1. surface reaction NH$_3$_ads + F_ads → NH$_2$_ads + HF_ads on Al-terminated θ-CuAl$_2$(001): optB88-vdW//rev-vdW-DF2 (remark: not checked against measurements) reaction energy (each species adsorbed separately) 1.30 eV
2. bond scission of adsorbed CH$_3$C(CH$_3$)OH that gives CH$_3$C(CH$_2$)OH* and H* on rhodium (111): RPBE//rev-vdW-DF2 (remark: not checked against measurements) reaction energy (each species adsorbed separately) -0.10 eV
3. monolayer MoS2, with one top S in 16 missing, etch step F2(g) → F (on 1 S) + F (on 3 Mo) (F2 breaking its F-F bond), simulation cell of 1.40 nm²: r2SCAN+rVV10 (remark: not checked against measurements) reaction energy (from the separated reactants to the product) -4.81 eV
4. elementary step cyclo[CH$_2$CH$_2$CH$_2$CHCHCH]* → 1,3-CHD* + H* over Ru(10$\bar{1}$1), chd: 1,3-cyclohexadiene: RPBE//rev-vdW-DF2 (remark: not checked against measurements) reaction energy (each species adsorbed separately) -0.32 eV
5. loss of one H atom from adsorbed Ni(CH$_2$CHCH$_2$) to the Al/Ni-terminated NiAl(110) surface, leaving Ni(CH$_2$CHCH)* and H*: RPBE//rev-vdW-DF2 (remark: this method puts whole depositions too far uphill) reaction energy (each species adsorbed separately) 0.95 eV
6. OH-terminated amorphous Al$_2$O$_3$ (7.2 OH nm⁻²), reaction OH* + HCOOH → O2CH* + H2O, A = 1.11 nm² per cell: HSE06-D3(BJ)//r2SCAN+rVV10 (remark: not checked against measurements; one patch of a glass that a learned potential made; the slab has a lower form) reaction energy (from the separated reactants to the adsorbed products) -1.18 eV
7. hydroxylated monoclinic HfO2(-111), with 2.3 terminal OH and 2.3 bridging OH per nm², reaction O-H* + MoO2Cl2 → O-MoO2Cl* + HCl, 1.31 nm² cell: ωB97M-V//r2SCAN+rVV10 (remark: not checked against measurements) reaction energy (from the separated reactants to the adsorbed products) -2.15 eV, reaction energy (from the separated reactants to the separated products) -1.74 eV, desorption energy of the gaseous product 0.41 eV
8. loss of one F atom from adsorbed Al(CH$_3$)$_3$F to the Al/Rh-terminated RhAl(110) surface, leaving Al(CH$_3$)$_3$* and F*: RPBE//rev-vdW-DF2 (remark: this method puts whole depositions too far uphill) reaction energy (each species adsorbed separately) 0.08 eV
9. BPSG (Si$_{28}$B$_6$P$_4$O$_{75}$ model, Si:B:P = 14:3:2), reaction P=O + NH3 → P(NH2)-OH of one molecule with one P=O bond, at one 1.45 Å bond picked for a low transition state, with the attacked P bonded to O at 1.45, O at 1.56, O at 1.57 and O at 1.58 Å, and the double bond's O to P at 1.45 Å, the 2nd of 2 such: r2SCAN on r2SCAN+rVV10 geometries (remark: the same calculation in r2SCAN+rVV10 missed its lab check on reaction energies; the glass is a bond-switching model) reaction energy (from the free gas and the empty glass, negative if favourable) 0.56 eV
10. Al(CH$_3$)$_2$ClI_ad → Al(CH$_3$)$_2$Cl_ad + I_ad on Al-terminated γ-TiAl (110): optB88-vdW//rev-vdW-DF2 (remark: this method puts whole depositions too far uphill) reaction energy (each species adsorbed separately) -0.06 eV
11. otherwise unpassivated Si(001)-(2×1), reaction C3H7* → H* + C3H6(g) (β-hydride elimination; the group's β H atom goes to the Si atom that bore the alkyl) at the two atoms of one dimer (Si-C3H7 and Si-H), A = 2.36 nm² per surface cell: RPBE//r2SCAN+rVV10 (remark: not checked against measurements) reaction energy (to the separated products) 0.95 eV
12. bond scission of adsorbed MoO(C$_2$H$_5$)Cl$_3$ that gives MoO(C$_2$H$_4$)Cl$_3$* and H* on molybdenum (110): optB88-vdW//rev-vdW-DF2 (remark: this method puts whole depositions too far uphill) reaction energy (each species adsorbed separately) -0.85 eV
13. bare Cu(111), reaction [C2H5O]* + RuCp2 → C5H5* + [C2H5O]Ru(C5H5) (RuCp2 = bis(cyclopentadienyl)ruthenium) at a full inhibitor layer of ethanol (bound by EtOH → C2H5O* + ½ H2; 4.7 per nm²), 1.48 nm² cell: optB88-vdW//r2SCAN+rVV10 (remark: not checked against measurements) reaction energy (from the separated reactants to the separated products) 2.15 eV
14. the reaction chain-C6* → 2 CCC* on Si-terminated Mo3Si(110), chain-C6: a chain of bare carbon atoms: optB88-vdW//rev-vdW-DF2 (remark: not checked against measurements) reaction energy (each species adsorbed separately) 0.59 eV
15. borosilicate glass (BSG) with 4 B atoms per 15 Si atoms (Si$_{30}$B$_8$O$_{72}$ cell), reaction B-O + HF → B-F + H-O of one molecule with one B-O bond, typical-bond average, N = 3: PBE0-D3(BJ) on r2SCAN+rVV10 geometries (remark: the same calculation in r2SCAN+rVV10 missed its lab check on reaction energies; the glass is a bond-switching model; at some sites the attacked bond doesn't fully break) reaction energy (from the free gas and the empty glass, negative if favourable) -0.18 eV
16. β-phase Si$_3$N$_4$(0001) covered by 6.0 OH and 6.0 NH per nm², reaction O-H* + HfCl4 → O-HfCl3* + HCl at a full inhibitor layer of bis(dimethylamino)dimethylsilane (bound by SiMe2(NMe2)2 + H* → SiC4H12N* + C2H7N; 2.0 per nm²), less one molecule per cell,, A = 1.50 nm² per cell: r2SCAN+rVV10 (remark: not checked against measurements; the slab has a lower form) reaction energy (from the separated reactants to the separated products) -0.17 eV
17. native oxide of tungsten, modeled as amorphous WO$_3$ with 4.1 OH per nm², reaction O-H* + Ru(EtCp)(NC4H4) → O-Ru(EtCp)* + pyrrole (Ru(EtCp)(NC4H4) = (ethylcyclopentadienyl)(pyrrolyl)ruthenium), A = 1.46 nm² per cell: r2SCAN+rVV10 (remark: not checked against measurements; one patch of a glass that a learned potential made) reaction energy (from the separated reactants to the adsorbed products) -1.14 eV, reaction energy (from the separated reactants to the separated products) -0.24 eV, desorption energy of the gaseous product 0.90 eV
18. reaction CH3C* → CH3* + C* on Si-terminated HfSi(210) (axes b < c < a): RPBE//rev-vdW-DF2 (remark: not checked against measurements; the surface itself rearranges) reaction energy (each species adsorbed separately) 1.44 eV
19. the reaction CH3NHCH2CH* → CH3NCH2CH* + H* on Ni/Si-terminated NiSi(111): rev-vdW-DF2 (remark: not checked against measurements) reaction energy (each species adsorbed separately) -0.44 eV
20. hydrogenated amorphous silicon nitride (SiN:H) with 20% H (modelled as Si44N62H26), reaction Si-N + HBr → Si-Br + H-N of one molecule with one Si-N bond, at one 1.74 Å bond picked as typical, with the attacked Si bonded to 4 N, and the leaving N to 3 Si at angles of 116° and 126° to the bond: rev-vdW-DF2 on r2SCAN+rVV10 geometries (remark: the same calculation in r2SCAN+rVV10 missed its lab check on reaction energies; the glass is a bond-switching model; the molecule splits at another bond first) reaction energy (from the free gas and the empty glass, negative if favourable) 1.29 eV
21. Al(N(CH3)2)Cl2* → AlCl2* + N(CH3)2* on the Al-terminated Al3Ti(110) surface: RPBE//rev-vdW-DF2 (remark: this method puts whole depositions too far uphill) reaction energy (each species adsorbed separately) 0.21 eV
22. amorphous TiO2 with 4.1 OH per nm², reaction O-H* + Hf(NMe2)4 → O-Hf(NMe2)3* + HNMe2 (Hf(NMe2)4 = tetrakis(dimethylamido)hafnium) at a full inhibitor layer of bis(dimethylamino)dimethylsilane (bound by SiMe2(NMe2)2 + H* → SiC4H12N* + C2H7N; 2.0 per nm²), less one molecule per cell,, 1.46 nm² cell: r2SCAN+rVV10 (remark: not checked against measurements; one patch of a glass that a learned potential made) reaction energy (from the separated reactants to the adsorbed products) -2.02 eV, reaction energy (from the separated reactants to the separated products) -1.41 eV
23. loss of one H atom from adsorbed IrHF$_5$ to the Al/Ir-terminated IrAl(110) surface, leaving IrF$_5$* and H*: optB88-vdW//rev-vdW-DF2 (remark: this method puts whole depositions too far uphill) reaction energy (each species adsorbed separately) -0.94 eV
24. reaction Ti(cyclo[CCHCHCHCH])* → Ti* + cyclo[CCHCHCHCH]* on Si-terminated C54-TiSi2(111) precovered with 8.8 Si per nm², in-plane cell area 1.36 nm²: rev-vdW-DF2 (remark: this method puts whole depositions too far uphill) reaction energy (each species adsorbed separately) 1.96 eV